Relaxed structures from a DFT study of Sc on Si's site at the Si core of the basal 90° Shockley partial in SiC (P63mc)

They can include metastable forms and reference structures, such as a clean host or a free molecule. Learned potentials proposed many of the starting structures, and made any amorphous part.

The defect in the dipole's cell (C448ScSi447, charge +2, net moment 1 μB), relaxed in r2SCAN:
896
Lattice="19.5304 -20.1947 -1.4829 17.7455 20.1947 1.5496 0 0 12.3107" pbc="T T T"
C 7.011 -2.977 -0.083
Si 5.332 -2.252 -0.1
C 19.094 -17.97 -0.021
Si 20.898 -17.346 -0.026
C 20.979 -15.452 -0.004
C 15.686 -15.424 0.002
Si 17.462 -14.8 0.003
Si 22.774 -14.829 0
C 17.497 -12.907 0.02
C 22.812 -12.923 0.024
Si 15.736 -12.273 0.021
Si 21.04 -12.288 0.023
Si 26.388 -12.321 0.045
C 10.428 -10.411 0.028
C 15.736 -10.395 0.037
C 21.052 -10.391 0.04
C 26.399 -10.4 0.05
Si 13.963 -9.776 0.037
Si 19.272 -9.761 0.042
Si 24.62 -9.754 0.047
C 8.648 -7.947 0.007
Si 10.421 -7.352 0.039
C 31.815 -5.33 0.029
Si 6.935 -4.849 -0.031
Si 28.195 -4.594 0.045
C 33.73 -2.813 0.006
C 28.201 -2.577 0.031
Si 31.965 -2.16 -0.003
C 13.942 -7.898 0.053
C 19.252 -7.863 0.058
C 24.618 -7.831 0.058
C 29.974 -7.832 0.051
Si 15.697 -7.257 0.06
Si 21.023 -7.234 0.061
Si 26.403 -7.189 0.06
C 10.413 -5.505 0.062
C 15.648 -5.374 0.082
C 20.974 -5.338 0.077
C 26.393 -5.253 0.069
Si 12.14 -4.816 0.084
Si 17.394 -4.728 0.083
Si 22.74 -4.699 0.08
C 12.086 -2.932 0.13
C 17.283 -2.834 0.103
C 22.633 -2.797 0.1
Si 15.483 -2.219 0.117
Si 20.797 -2.191 0.099
Si 26.277 -2.117 0.095
C 15.262 -0.334 0.144
C 20.592 -0.304 0.115
Si 18.773 0.325 0.114
Si 24.05 0.414 0.124
Si 10.321 -2.406 0.156
C 26.037 -0.191 0.177
Si 13.43 0.279 0.194
C 9.898 -0.573 0.452
C 8.31 -0.557 1.101
Si 7.89 -2.389 1.442
C 2.926 -0.318 1.42
Si 4.757 0.293 1.37
C 4.935 2.183 1.434
Si 6.776 2.766 1.44
Si 18.246 -17.33 1.523
C 23.654 -15.472 1.535
C 18.325 -15.441 1.539
Si 14.834 -14.772 1.542
Si 20.109 -14.812 1.539
Si 7.767 -7.344 1.539
C 7.78 -5.491 1.522
C 4.435 -2.874 1.451
Si 2.711 -2.213 1.457
Si 34.667 -2.189 1.541
C 34.86 -0.292 1.515
Si 36.676 0.334 1.516
Si 31.461 0.385 1.499
C 31.586 2.272 1.537
Si 33.361 2.886 1.536
Si 28.179 3.046 1.54
C 6.818 4.674 1.495
Si 10.43 10.428 1.543
C 15.8 12.308 1.533
C 21.1 12.286 1.535
Si 17.585 12.932 1.53
Si 22.871 12.892 1.536
Si 12.245 12.962 1.529
C 17.643 14.825 1.511
C 22.908 14.767 1.513
Si 14.102 15.48 1.51
Si 19.435 15.453 1.505
C 19.55 17.35 1.476
Si 17.808 17.995 1.48
C 14.854 -12.893 1.559
C 20.149 -12.913 1.559
C 25.486 -12.948 1.577
Si 13.092 -12.265 1.56
Si 18.382 -12.282 1.561
Si 23.711 -12.299 1.568
C 13.088 -10.402 1.573
C 18.388 -10.393 1.577
C 23.725 -10.391 1.581
Si 11.314 -9.8 1.569
Si 16.614 -9.763 1.579
Si 21.942 -9.757 1.582
Si 27.292 -9.757 1.592
C 11.303 -7.941 1.579
C 16.59 -7.874 1.596
C 21.931 -7.85 1.596
C 27.298 -7.824 1.596
Si 13.055 -7.294 1.594
Si 18.353 -7.243 1.6
Si 23.709 -7.215 1.599
Si 29.083 -7.188 1.59
C 13.021 -5.422 1.618
C 18.299 -5.354 1.618
C 23.674 -5.307 1.613
C 29.101 -5.246 1.583
Si 9.543 -4.914 1.602
Si 14.754 -4.751 1.625
Si 20.056 -4.716 1.619
Si 25.454 -4.655 1.614
Si 30.944 -4.69 1.572
C 19.943 -2.82 1.636
C 31.033 -2.801 1.552
C 25.379 -2.733 1.631
Si 18.128 -2.203 1.642
Si 23.507 -2.169 1.635
Si 29.269 -2.112 1.593
C 29.776 -0.313 1.602
Si 21.435 0.347 1.645
C 10.511 2.084 1.648
C 15.943 2.202 1.642
C 21.26 2.232 1.626
C 26.425 2.421 1.63
Si 12.304 2.768 1.644
Si 17.701 2.839 1.629
Si 22.985 2.894 1.628
C 12.238 4.67 1.601
C 17.617 4.726 1.603
C 22.926 4.767 1.599
C 28.174 4.886 1.569
Si 8.626 5.283 1.561
Si 14.02 5.33 1.599
Si 19.377 5.37 1.598
Si 24.664 5.445 1.59
Si 29.949 5.461 1.554
C 8.635 7.216 1.554
C 13.993 7.237 1.576
C 19.341 7.259 1.578
C 24.645 7.306 1.576
C 29.953 7.325 1.57
Si 12.204 7.859 1.568
Si 17.558 7.881 1.575
Si 22.868 7.903 1.575
Si 28.181 7.93 1.571
C 12.207 9.774 1.551
C 17.551 9.771 1.556
C 22.857 9.77 1.561
Si 15.776 10.406 1.551
Si 21.088 10.401 1.555
Si 26.398 10.388 1.567
C 9.558 -3.085 1.667
C 14.655 -2.859 1.654
Si 12.869 -2.259 1.678
C 17.931 -0.316 1.654
C 23.29 -0.278 1.661
Si 16.109 0.31 1.673
C 12.581 -0.377 1.759
Si 26.604 0.601 1.833
Si 10.706 0.186 1.891
Si 7.491 0.207 2.749
C 5.617 -0.359 2.88
Si 28.918 0.565 2.889
Si 6.935 -4.849 3.046
C 7.011 -2.977 2.995
Si 5.332 -2.252 2.978
Si 2.07 0.321 2.968
C 7.684 2.104 2.969
C 2.235 2.213 2.991
Si 4.053 2.825 2.982
Si 5.928 5.329 3.035
C 20.288 14.809 3.048
Si 22.07 15.425 3.044
Si 16.779 15.464 3.047
C 16.89 17.363 3.025
C 19.099 -17.97 3.059
Si 20.9 -17.345 3.053
C 20.98 -15.451 3.074
C 15.684 -15.423 3.079
Si 17.463 -14.799 3.08
Si 22.775 -14.829 3.078
C 17.497 -12.907 3.097
C 22.813 -12.923 3.101
Si 15.736 -12.273 3.1
Si 21.041 -12.288 3.101
Si 26.388 -12.321 3.123
C 10.429 -10.408 3.106
C 15.735 -10.395 3.115
C 21.052 -10.391 3.117
C 26.399 -10.401 3.127
Si 13.963 -9.774 3.115
Si 19.272 -9.761 3.119
Si 24.619 -9.755 3.124
C 8.648 -7.946 3.084
C 13.942 -7.898 3.131
C 19.253 -7.862 3.135
C 24.616 -7.834 3.136
C 29.975 -7.833 3.13
Si 10.421 -7.351 3.117
Si 15.697 -7.257 3.138
Si 21.024 -7.234 3.138
Si 26.399 -7.192 3.137
C 10.414 -5.505 3.14
C 26.385 -5.263 3.146
C 31.818 -5.329 3.118
Si 28.184 -4.609 3.123
C 33.74 -2.817 3.091
C 28.176 -2.638 3.105
Si 31.981 -2.162 3.083
C 32.258 -0.27 3.055
Si 34.054 0.351 3.069
C 34.202 2.24 3.074
C 29.001 2.398 3.078
Si 9.544 2.69 3.139
Si 30.774 2.954 3.071
C 9.527 4.624 3.118
C 14.937 4.709 3.143
C 20.279 4.739 3.139
C 25.546 4.848 3.136
C 30.808 4.819 3.091
Si 11.32 5.293 3.131
Si 16.708 5.354 3.137
Si 22.028 5.392 3.135
Si 27.302 5.488 3.105
C 11.311 7.217 3.109
C 16.673 7.251 3.116
C 21.997 7.272 3.117
C 27.294 7.339 3.111
Si 9.53 7.858 3.094
Si 14.884 7.87 3.112
Si 20.218 7.889 3.114
Si 25.519 7.926 3.114
C 9.537 9.784 3.083
C 14.883 9.77 3.093
C 20.208 9.77 3.097
C 25.51 9.78 3.106
Si 13.106 10.41 3.088
Si 18.437 10.405 3.092
Si 23.737 10.394 3.098
C 13.127 12.324 3.073
C 18.457 12.3 3.072
C 23.739 12.264 3.08
Si 14.921 12.94 3.069
Si 20.234 12.921 3.07
C 14.975 14.838 3.052
C 15.647 -5.374 3.159
C 20.975 -5.337 3.153
Si 12.14 -4.816 3.161
Si 17.394 -4.728 3.16
Si 22.742 -4.698 3.156
C 12.086 -2.932 3.207
C 17.282 -2.835 3.179
C 22.639 -2.795 3.171
Si 10.321 -2.406 3.234
Si 15.483 -2.219 3.194
Si 20.801 -2.191 3.173
Si 26.258 -2.108 3.183
C 15.261 -0.334 3.22
C 20.607 -0.303 3.183
Si 18.779 0.325 3.186
Si 24.058 0.388 3.229
C 13.248 2.17 3.195
C 18.613 2.216 3.169
C 23.873 2.268 3.17
Si 15.02 2.818 3.176
Si 20.357 2.857 3.163
Si 25.562 3.003 3.162
C 25.896 -0.223 3.314
Si 13.429 0.279 3.271
C 9.898 -0.573 3.53
C 8.31 -0.557 4.179
Si 4.756 0.293 4.448
C 4.435 -2.874 4.529
Si 7.89 -2.389 4.52
Si 2.711 -2.213 4.535
C 2.925 -0.317 4.499
C 29.519 -0.2 4.487
C 4.934 2.183 4.512
Si 6.776 2.766 4.518
C 17.999 19.892 4.537
Si 18.244 -17.331 4.6
C 23.654 -15.472 4.613
C 18.324 -15.441 4.616
Si 14.834 -14.772 4.621
Si 20.109 -14.812 4.617
C 14.854 -12.893 4.636
C 20.149 -12.913 4.636
Si 13.092 -12.265 4.638
Si 18.382 -12.282 4.639
Si 23.711 -12.3 4.646
Si 11.314 -9.799 4.648
Si 7.767 -7.344 4.617
C 7.78 -5.491 4.6
Si 30.926 -4.672 4.649
C 30.99 -2.757 4.626
Si 34.675 -2.189 4.623
Si 29.194 -2.088 4.617
C 34.886 -0.294 4.604
Si 36.689 0.334 4.6
Si 31.426 0.401 4.56
C 31.575 2.279 4.609
Si 33.365 2.888 4.613
Si 28.172 3.039 4.623
C 6.818 4.674 4.573
C 28.176 4.874 4.636
Si 8.626 5.283 4.639
Si 29.949 5.461 4.632
C 8.635 7.216 4.632
C 29.952 7.324 4.647
Si 12.204 7.859 4.646
Si 28.18 7.935 4.649
C 12.208 9.773 4.629
C 17.551 9.771 4.634
C 22.856 9.772 4.639
Si 10.431 10.428 4.621
Si 15.776 10.405 4.629
Si 21.087 10.402 4.633
Si 26.397 10.389 4.645
C 15.8 12.308 4.611
C 21.099 12.287 4.613
Si 17.585 12.931 4.608
Si 22.871 12.892 4.614
Si 12.246 12.961 4.612
C 17.643 14.824 4.589
C 22.908 14.767 4.591
Si 14.106 15.477 4.591
Si 19.435 15.453 4.583
C 19.551 17.35 4.553
Si 17.809 17.995 4.559
C 25.486 -12.948 4.655
C 13.088 -10.402 4.651
C 18.388 -10.394 4.655
C 23.724 -10.392 4.659
Si 16.613 -9.763 4.657
Si 21.942 -9.759 4.66
Si 27.291 -9.758 4.67
C 11.303 -7.941 4.657
C 16.59 -7.874 4.674
C 21.929 -7.852 4.674
C 27.297 -7.826 4.673
Si 13.055 -7.294 4.672
Si 18.353 -7.244 4.677
Si 23.707 -7.218 4.677
Si 29.083 -7.19 4.669
C 13.021 -5.422 4.696
C 18.299 -5.354 4.695
C 23.67 -5.312 4.69
C 29.096 -5.252 4.66
Si 9.543 -4.914 4.68
Si 14.754 -4.751 4.703
Si 20.055 -4.717 4.695
Si 25.449 -4.66 4.693
C 9.558 -3.085 4.744
C 14.656 -2.858 4.732
C 19.943 -2.82 4.709
C 25.367 -2.747 4.714
Si 18.128 -2.202 4.717
Si 23.498 -2.167 4.716
C 17.931 -0.316 4.726
C 23.251 -0.28 4.75
Si 16.109 0.31 4.747
Si 21.426 0.344 4.729
C 10.511 2.084 4.726
C 15.942 2.202 4.719
C 21.255 2.231 4.705
C 26.435 2.394 4.7
Si 12.304 2.768 4.722
Si 17.7 2.839 4.705
Si 22.981 2.891 4.703
C 12.238 4.67 4.679
C 17.617 4.726 4.68
C 22.922 4.767 4.677
Si 14.02 5.329 4.676
Si 19.377 5.37 4.674
Si 24.658 5.45 4.67
C 13.993 7.237 4.654
C 19.341 7.259 4.655
C 24.642 7.311 4.655
Si 17.558 7.881 4.652
Si 22.866 7.905 4.654
Si 12.869 -2.259 4.755
C 12.581 -0.377 4.837
Si 26.569 0.572 4.872
Si 10.706 0.186 4.969
Si 7.492 0.207 5.827
C 5.617 -0.359 5.958
Si 2.071 0.321 6.05
Si 28.905 0.583 6.015
C 7.684 2.105 6.047
C 19.093 -17.97 6.138
Si 20.897 -17.346 6.131
Si 6.935 -4.849 6.124
C 7.011 -2.977 6.072
Si 5.332 -2.252 6.055
C 32.221 -0.267 6.103
Si 34.038 0.351 6.13
C 2.236 2.213 6.07
C 34.198 2.239 6.149
Si 4.053 2.825 6.06
Si 5.928 5.329 6.113
Si 14.922 12.94 6.149
Si 20.234 12.921 6.148
C 14.977 14.838 6.133
C 20.288 14.809 6.126
Si 22.07 15.425 6.122
Si 16.781 15.463 6.126
C 16.895 17.361 6.105
C 20.978 -15.452 6.152
C 15.683 -15.424 6.156
Si 17.461 -14.8 6.158
Si 22.774 -14.829 6.156
C 17.496 -12.908 6.175
C 22.812 -12.923 6.179
Si 15.735 -12.274 6.178
Si 21.04 -12.289 6.179
Si 26.388 -12.321 6.201
C 10.428 -10.411 6.184
C 15.735 -10.396 6.193
C 21.051 -10.392 6.195
C 26.398 -10.401 6.205
Si 13.963 -9.776 6.194
Si 19.272 -9.761 6.197
Si 24.618 -9.756 6.202
C 8.649 -7.947 6.162
C 13.942 -7.899 6.209
C 19.251 -7.864 6.213
C 24.615 -7.835 6.213
C 29.974 -7.834 6.208
Si 10.421 -7.352 6.195
Si 15.697 -7.257 6.216
Si 21.022 -7.235 6.216
Si 26.399 -7.194 6.214
C 10.414 -5.505 6.218
C 15.648 -5.374 6.237
C 20.971 -5.34 6.231
C 26.385 -5.267 6.223
C 31.812 -5.32 6.19
Si 12.14 -4.816 6.239
Si 17.394 -4.728 6.238
Si 22.737 -4.702 6.232
Si 28.182 -4.605 6.197
C 22.626 -2.802 6.247
C 33.729 -2.813 6.163
C 28.17 -2.627 6.172
Si 20.794 -2.191 6.25
Si 31.965 -2.16 6.157
C 18.608 2.216 6.246
C 23.871 2.268 6.243
C 28.993 2.405 6.155
Si 9.544 2.69 6.217
Si 20.351 2.858 6.238
Si 25.564 2.992 6.242
Si 30.775 2.957 6.156
C 9.527 4.624 6.196
C 14.937 4.709 6.221
C 20.276 4.74 6.217
C 25.546 4.841 6.206
C 30.806 4.82 6.168
Si 11.32 5.293 6.209
Si 16.709 5.354 6.215
Si 22.025 5.393 6.212
Si 27.3 5.483 6.181
C 11.311 7.217 6.187
C 16.673 7.251 6.194
C 21.996 7.273 6.195
C 27.294 7.335 6.185
Si 9.53 7.858 6.172
Si 14.885 7.87 6.19
Si 20.217 7.889 6.192
Si 25.519 7.926 6.191
C 9.537 9.783 6.161
C 14.883 9.77 6.171
C 20.207 9.77 6.175
C 25.511 9.78 6.184
Si 13.106 10.409 6.166
Si 18.437 10.406 6.17
Si 23.737 10.394 6.176
C 13.128 12.322 6.153
C 18.457 12.3 6.151
C 23.739 12.264 6.158
C 12.086 -2.932 6.285
C 17.284 -2.834 6.257
Si 10.321 -2.406 6.311
Si 15.484 -2.218 6.272
Si 26.252 -2.109 6.257
C 15.263 -0.333 6.298
C 20.582 -0.305 6.258
Si 13.43 0.279 6.348
Si 18.769 0.325 6.263
Si 24.051 0.389 6.296
C 13.248 2.17 6.273
Si 15.02 2.818 6.254
C 25.913 -0.224 6.387
C 9.898 -0.573 6.608
C 8.31 -0.557 7.257
C 29.618 -0.209 7.506
Si 4.758 0.293 7.526
C 4.436 -2.874 7.607
Si 7.891 -2.389 7.598
Si 2.712 -2.213 7.613
C 2.928 -0.318 7.578
Si 31.416 0.39 7.636
C 4.935 2.183 7.59
Si 6.777 2.766 7.596
C 19.552 17.35 7.632
Si 17.81 17.995 7.638
C 18.001 19.891 7.621
Si 18.236 -17.333 7.68
C 23.653 -15.473 7.69
C 18.321 -15.442 7.694
Si 14.83 -14.774 7.7
Si 20.107 -14.813 7.695
C 14.854 -12.894 7.714
C 20.148 -12.914 7.714
C 25.486 -12.948 7.732
Si 13.091 -12.269 7.717
Si 18.381 -12.283 7.717
Si 23.711 -12.3 7.723
C 13.087 -10.405 7.729
C 18.388 -10.394 7.733
C 23.724 -10.392 7.737
Si 11.314 -9.801 7.726
Si 16.613 -9.764 7.735
Si 21.941 -9.759 7.737
Si 27.291 -9.758 7.747
C 11.303 -7.942 7.734
Si 7.767 -7.345 7.695
Si 13.055 -7.294 7.749
Si 29.081 -7.188 7.745
C 7.78 -5.491 7.678
C 29.093 -5.251 7.735
Si 30.926 -4.672 7.728
C 30.992 -2.766 7.705
Si 34.663 -2.187 7.699
Si 29.208 -2.075 7.674
C 34.854 -0.291 7.68
Si 36.674 0.334 7.678
C 31.578 2.275 7.683
Si 33.36 2.886 7.692
Si 28.161 3.044 7.714
C 6.818 4.674 7.651
C 28.175 4.879 7.71
Si 8.626 5.283 7.716
Si 24.659 5.447 7.743
Si 29.948 5.461 7.713
C 8.635 7.216 7.71
C 13.993 7.237 7.732
C 19.34 7.259 7.733
C 24.643 7.308 7.732
C 29.952 7.324 7.724
Si 12.204 7.859 7.724
Si 17.557 7.881 7.73
Si 22.867 7.904 7.731
Si 28.18 7.93 7.727
C 12.207 9.773 7.707
C 17.551 9.771 7.712
C 22.856 9.771 7.717
Si 10.431 10.428 7.699
Si 15.777 10.405 7.707
Si 21.088 10.402 7.711
Si 26.398 10.388 7.723
C 15.8 12.308 7.69
C 21.1 12.286 7.691
Si 17.585 12.932 7.687
Si 22.871 12.892 7.692
Si 12.244 12.966 7.687
C 17.644 14.825 7.668
C 22.908 14.767 7.669
Si 14.101 15.48 7.667
Si 19.435 15.453 7.661
C 16.59 -7.874 7.752
C 21.928 -7.853 7.752
C 27.296 -7.826 7.752
Si 18.353 -7.243 7.755
Si 23.705 -7.22 7.754
C 13.021 -5.422 7.774
C 18.299 -5.354 7.773
C 23.665 -5.314 7.767
Si 9.543 -4.914 7.758
Si 14.754 -4.751 7.781
Si 20.055 -4.716 7.774
Si 25.443 -4.666 7.765
C 9.559 -3.085 7.822
C 14.656 -2.858 7.81
C 19.943 -2.82 7.79
C 25.351 -2.758 7.781
Si 12.87 -2.259 7.833
Si 18.128 -2.202 7.797
Si 23.486 -2.172 7.786
C 17.93 -0.316 7.808
C 23.214 -0.286 7.803
Si 16.109 0.31 7.827
Si 21.405 0.344 7.794
C 10.511 2.084 7.803
C 15.942 2.202 7.797
C 21.249 2.232 7.779
C 26.424 2.403 7.772
Si 12.305 2.767 7.8
Si 17.7 2.839 7.783
Si 22.975 2.893 7.774
C 12.238 4.67 7.757
C 17.617 4.726 7.758
C 22.921 4.768 7.752
Si 14.02 5.329 7.754
Si 19.376 5.37 7.752
C 12.582 -0.377 7.915
Si 10.706 0.186 8.047
Si 26.626 0.563 7.971
Si 7.492 0.207 8.905
C 5.618 -0.359 9.036
Si 28.807 0.543 8.985
Si 5.332 -2.252 9.133
Si 2.069 0.321 9.125
C 7.684 2.105 9.124
C 2.235 2.212 9.147
Si 4.053 2.825 9.137
C 19.094 -17.971 9.213
Si 20.896 -17.346 9.208
C 20.978 -15.452 9.229
C 15.68 -15.427 9.235
Si 17.458 -14.802 9.236
Si 22.773 -14.829 9.233
C 8.649 -7.948 9.24
Si 6.935 -4.849 9.202
C 7.011 -2.977 9.15
C 33.723 -2.809 9.241
C 28.148 -2.63 9.229
Si 31.956 -2.153 9.238
C 32.184 -0.259 9.205
Si 34.01 0.352 9.221
C 34.188 2.239 9.231
C 29.001 2.385 9.213
Si 30.76 2.948 9.228
C 30.806 4.816 9.244
Si 5.928 5.329 9.191
Si 9.53 7.858 9.25
C 9.537 9.783 9.238
C 14.883 9.77 9.249
Si 13.106 10.411 9.243
Si 18.438 10.405 9.247
C 13.127 12.326 9.228
C 18.458 12.3 9.228
C 23.74 12.263 9.235
Si 14.921 12.942 9.226
Si 20.234 12.921 9.226
C 14.974 14.84 9.209
C 20.289 14.809 9.204
Si 22.07 15.425 9.199
Si 16.778 15.465 9.203
C 16.888 17.365 9.181
C 17.496 -12.909 9.253
C 22.812 -12.923 9.257
Si 15.735 -12.274 9.256
Si 21.04 -12.289 9.257
Si 26.388 -12.321 9.279
C 10.429 -10.412 9.261
C 15.735 -10.396 9.27
C 21.051 -10.392 9.273
C 26.398 -10.401 9.283
Si 13.963 -9.776 9.271
Si 19.272 -9.761 9.275
Si 24.618 -9.756 9.28
C 13.942 -7.898 9.286
C 19.252 -7.863 9.291
C 24.614 -7.836 9.291
C 29.973 -7.831 9.286
Si 10.421 -7.352 9.272
Si 15.697 -7.257 9.293
Si 21.023 -7.234 9.294
Si 26.397 -7.193 9.292
C 10.414 -5.505 9.295
C 15.648 -5.374 9.315
C 20.973 -5.338 9.31
C 26.379 -5.266 9.3
C 31.811 -5.322 9.268
Si 12.14 -4.816 9.317
Si 17.394 -4.728 9.316
Si 22.74 -4.699 9.312
Si 28.173 -4.602 9.265
C 17.284 -2.834 9.336
C 22.633 -2.796 9.331
Si 20.796 -2.189 9.331
Si 26.221 -2.118 9.317
C 20.592 -0.302 9.343
Si 18.772 0.325 9.344
Si 23.978 0.38 9.345
C 18.609 2.216 9.325
C 23.86 2.268 9.316
Si 9.544 2.69 9.294
Si 15.02 2.818 9.332
Si 20.352 2.857 9.317
Si 25.555 3.001 9.287
C 9.527 4.624 9.273
C 14.937 4.709 9.299
C 20.278 4.74 9.295
C 25.543 4.844 9.285
Si 11.32 5.293 9.286
Si 16.709 5.354 9.293
Si 22.026 5.393 9.289
Si 27.304 5.473 9.262
C 11.311 7.216 9.265
C 16.673 7.251 9.272
C 21.997 7.272 9.272
C 27.295 7.329 9.265
Si 14.884 7.871 9.268
Si 20.218 7.889 9.269
Si 25.521 7.922 9.269
C 20.208 9.77 9.252
C 25.511 9.778 9.262
Si 23.737 10.393 9.254
C 12.086 -2.932 9.363
Si 10.321 -2.406 9.389
Si 15.484 -2.218 9.35
C 15.262 -0.333 9.377
C 25.756 -0.254 9.385
Si 13.43 0.279 9.427
C 13.248 2.17 9.351
C 9.899 -0.573 9.685
C 8.31 -0.557 10.334
C 29.475 -0.243 10.511
Si 4.757 0.293 10.603
C 4.435 -2.874 10.684
Si 7.891 -2.389 10.675
Si 2.711 -2.213 10.69
Si 29.199 -2.076 10.715
C 2.925 -0.318 10.654
C 34.865 -0.293 10.749
Si 31.312 0.405 10.729
C 4.934 2.183 10.667
Si 6.776 2.766 10.673
C 6.818 4.674 10.728
C 17.643 14.825 10.744
C 22.908 14.766 10.747
Si 14.098 15.483 10.745
Si 19.435 15.453 10.738
C 19.55 17.35 10.709
Si 17.807 17.995 10.714
C 17.997 19.891 10.694
Si 18.238 -17.333 10.754
C 23.653 -15.473 10.768
C 18.322 -15.442 10.771
Si 14.829 -14.775 10.777
Si 20.107 -14.813 10.772
C 14.855 -12.893 10.792
C 20.148 -12.914 10.792
C 25.486 -12.948 10.81
Si 13.092 -12.269 10.793
Si 18.382 -12.283 10.794
Si 23.711 -12.3 10.801
C 13.087 -10.404 10.805
C 18.388 -10.394 10.81
C 23.725 -10.391 10.815
Si 11.314 -9.801 10.803
Si 16.613 -9.764 10.812
Si 21.942 -9.758 10.815
Si 27.291 -9.757 10.825
C 11.303 -7.942 10.812
C 16.59 -7.874 10.829
C 21.93 -7.851 10.83
C 27.296 -7.823 10.829
Si 7.767 -7.345 10.772
Si 13.055 -7.294 10.827
Si 18.353 -7.243 10.833
Si 23.707 -7.217 10.832
Si 29.08 -7.184 10.823
C 7.78 -5.491 10.755
C 23.671 -5.309 10.847
C 29.091 -5.238 10.812
Si 9.543 -4.914 10.835
Si 25.45 -4.66 10.848
Si 30.926 -4.67 10.804
C 30.988 -2.764 10.781
Si 34.666 -2.187 10.774
Si 36.676 0.333 10.751
C 31.555 2.278 10.767
C 26.424 2.382 10.832
Si 22.977 2.896 10.85
Si 33.342 2.882 10.771
Si 28.2 2.985 10.8
C 12.238 4.67 10.835
C 17.617 4.726 10.836
C 22.923 4.768 10.832
C 28.172 4.846 10.787
Si 8.626 5.283 10.794
Si 14.02 5.33 10.832
Si 19.377 5.37 10.831
Si 24.661 5.446 10.822
Si 29.946 5.446 10.793
C 8.635 7.216 10.788
C 13.993 7.237 10.809
C 19.341 7.259 10.811
C 24.643 7.307 10.81
C 29.95 7.316 10.803
Si 12.204 7.859 10.801
Si 17.558 7.881 10.808
Si 22.868 7.903 10.809
Si 28.181 7.929 10.804
C 12.207 9.774 10.784
C 17.551 9.771 10.789
C 22.857 9.77 10.795
Si 10.43 10.429 10.777
Si 15.777 10.406 10.785
Si 21.088 10.402 10.788
Si 26.398 10.387 10.8
C 15.8 12.309 10.766
C 21.1 12.286 10.769
Si 17.585 12.932 10.764
Si 22.872 12.892 10.769
Si 12.244 12.966 10.765
C 13.021 -5.422 10.851
C 18.299 -5.354 10.851
Si 14.754 -4.751 10.858
Si 20.056 -4.716 10.852
C 9.559 -3.085 10.899
C 14.656 -2.858 10.888
C 19.943 -2.819 10.869
C 25.368 -2.743 10.876
Si 12.869 -2.259 10.911
Si 18.128 -2.202 10.875
Si 23.492 -2.166 10.875
C 17.932 -0.316 10.888
C 23.233 -0.276 10.91
Si 16.11 0.31 10.906
Si 21.413 0.345 10.89
Si 26.348 0.581 10.853
C 10.511 2.084 10.881
C 15.943 2.202 10.876
C 21.253 2.233 10.861
Si 12.304 2.768 10.877
Si 17.701 2.839 10.862
C 12.582 -0.377 10.993
Si 10.706 0.186 11.124
Si 7.491 0.207 11.982
C 5.617 -0.359 12.113
C 32.203 -0.266 12.248
Si 2.068 0.321 12.202
C 7.684 2.104 12.202
C 2.235 2.212 12.224
Si 4.053 2.825 12.215
Si 34.019 0.35 12.277
C 34.191 2.238 12.303
C 28.988 2.407 12.34
Si 30.735 2.934 12.319
C 30.81 4.814 12.329
Si 5.928 5.329 12.269
Si 27.31 5.473 12.334
C 11.311 7.217 12.342
C 16.673 7.251 12.35
C 27.296 7.329 12.34
Si 9.53 7.858 12.327
Si 14.885 7.87 12.345
Si 20.218 7.889 12.347
Si 25.522 7.922 12.346
C 9.537 9.784 12.316
C 14.883 9.77 12.326
C 20.208 9.77 12.33
C 25.512 9.778 12.34
Si 13.106 10.41 12.32
Si 18.438 10.405 12.325
Si 23.738 10.392 12.331
C 13.128 12.322 12.304
C 18.457 12.3 12.306
C 23.74 12.263 12.313
Si 14.921 12.941 12.302
Si 20.234 12.921 12.303
C 14.975 14.84 12.284
C 20.288 14.809 12.282
Si 22.07 15.425 12.277
Si 16.779 15.465 12.28
C 16.889 17.363 12.258
Sc 28.536 0.282 12.37
C 13.248 2.17 12.428
C 18.611 2.216 12.404
C 23.875 2.277 12.395
Si 9.544 2.69 12.372
Si 15.02 2.818 12.41
Si 20.355 2.858 12.396
Si 25.57 2.995 12.398
C 9.527 4.624 12.351
C 14.937 4.709 12.376
C 20.279 4.74 12.374
C 25.551 4.838 12.358
Si 11.32 5.293 12.364
Si 16.709 5.354 12.371
Si 22.027 5.392 12.368
C 21.997 7.272 12.35
C 17.997 19.891 13.77
